Computed values

WMoS₄ (Pmma) was studied in r²SCAN+D3(BJ), where its lattice constant a equals 12.36 Å, its unit cell dimension b equals 3.170 Å and its cell parameter along the c axis equals 5.491 Å.
Within LDA, the neutral point defect V(P) in Ca₃PI₃ (Pm3̄m) (28-atom supercell, referenced to the pure elements) is found to have a formation energy E_f of 3.32 eV.
Within GGA-PBE, GeSiO₄ (Pc) is found to have a lattice constant a of 5.102 Å, a unit cell dimension b of 7.155 Å, a cell parameter along the c axis of 5.212 Å, a theoretical density of 2.875 g cm⁻³, an average distance from each atom to its closest neighbor of 1.674 Å and a conventional-cell β of 90.71 °.
A neutral S-on-Se antisite (site 1 of 2) in Hf2SSe2Te (P3m1) (24-atom cell, from the pure elements) was studied in r²SCAN+rVV10+SOC (remark: doubtful: it includes the strain energy of another functional's geometry), where its formation energy E_f equals -0.45 eV.
Within optB88-vdW, a (100)-oriented surface of TaTe₄ (P4/mcc) (13.0 Å slab) (remark: doubtful: it includes the strain energy of another functional's geometry) is found to have a γ_surf of 0.17 J m-2.
Within AM05, a (112̄0)-oriented surface of HgZnS₂ (R3m) (7.9 Å slab) is found to have an electron affinity χ of 4.00 eV.
The (110) surface of GaB2As3 (Cmc21) (16.1 Å film) was studied in PBE+D4, where its electron affinity χ equals 3.77 eV.
Within r²SCAN, the point defect Cr(Ni) (site 3 of 3) in Rb₄Pd₃Ni₃S₈ (C2) (substituted fraction x = 1/6) is found to have a net spin magnetization integrated over the cell of 4 μB and a maximum atom-resolved spin moment of 3.224 μB.
Within GGA-PBEsol, the point defect Pb(Ga) in InGaPAs (P4̄m2) (+1.5% biaxial strain in the (001) plane (indexed on the ordered cell), 1 in 8) is found to have a lattice constant a of 4.130 Å, a cell parameter along the c axis of 11.60 Å, a mean dopant-site bond length (CN = 4) of 2.711 Å and a volumetric strain based on volume per atom of 1.745 %.
Within LDA, a (100)-oriented surface of YAgTe₂ (P4̄2₁m) (6.9 Å slab) is found to have a computed electronic band gap of 1.35 eV.
Within GGA-PBEsol, SnSiO₄ (P2₁/c) is found to have a lattice constant a of 5.274 Å, a unit cell dimension b of 4.552 Å, a cell parameter along the c axis of 5.286 Å, a theoretical density of 5.931 g cm⁻³, an average distance from each atom to its closest neighbor of 1.820 Å and a conventional-cell β of 111.5 °.
Within GGA-PBEsol, a (110)-oriented surface of tetragonal GeO₂ (6.3 Å slab) is found to have an electron affinity χ of 6.34 eV.